{"compound": "Co₈Ni₁₅B₆", "space_group": "Fm3̄m", "method": "DFT (r2SCAN)", "E_form [eV atom⁻¹]": -0.12}
{"compound": "Sr3Nb2As4", "space_group": "P21/m", "method": "DFT (r2SCAN)", "E_form [eV atom⁻¹]": -1.02}
{"compound": "MnOF", "space_group": "P4̄2₁m", "method": "r2SCAN+U", "E_form [eV atom⁻¹]": -2.31}
{"compound": "RuSi₂O₆", "space_group": "P4₂/mnm", "method": "DFT (r2SCAN)", "E_form [eV atom⁻¹]": -2.25}
{"compound": "BaZn₄O₅", "space_group": "P1", "system": "spin-paired calculation", "method": "DFT (r2SCAN)", "E_form [eV atom⁻¹]": -1.82}
{"compound": "P₃O₆F₃", "space_group": "R3m", "method": "r2SCAN+rVV10", "E_form [eV atom⁻¹]": -2.33}
{"compound": "ScSbSe₂", "space_group": "C2/m", "method": "r2SCAN+rVV10", "E_form [eV atom⁻¹]": -1.25}
{"compound": "MoAgSbS", "space_group": "R3m", "method": "r2SCAN+rVV10", "E_form [eV atom⁻¹]": -0.20}
{"compound": "ordered Cs₀.₈Rb₀.₂Au", "space_group": "I4/m", "method": "DFT (r2SCAN)", "E_form [eV atom⁻¹]": -0.30}
{"compound": "GeTeS₄", "space_group": "P1̄", "method": "r2SCAN+rVV10", "E_form [eV atom⁻¹]": -0.12}
{"compound": "Mo₄TcO₁₄", "space_group": "R3̄m", "method": "r2SCAN+U", "E_form [eV atom⁻¹]": -1.86}
{"compound": "Dy2MnSi", "space_group": "Pmma", "method": "DFT (r2SCAN)", "E_form [eV atom⁻¹]": -0.43}
{"compound": "Ca₃Sc", "space_group": "P312", "system": "spin-paired calculation", "method": "DFT (r2SCAN)", "E_form [eV atom⁻¹]": 0.05}
{"compound": "Ca₂La₃Ge₅", "space_group": "P6₃/mmc", "method": "DFT (r2SCAN)", "E_form [eV atom⁻¹]": -0.70}
{"compound": "AuV3O6", "space_group": "P21/c", "method": "r2SCAN+U", "E_form [eV atom⁻¹]": -2.15}
{"compound": "Hf₅B₂", "space_group": "P6̄m2", "method": "DFT (r2SCAN)", "E_form [eV atom⁻¹]": -0.46}